[r²SCAN0] Sr3Sc4O9 in R3: enthalpy of formation = -3.57 eV per atom
[r²SCAN+rVV10] Er3CuSnS7 in P63 (remark: 4f moments left out): magnetic moment per atom = 0.00 μB per atom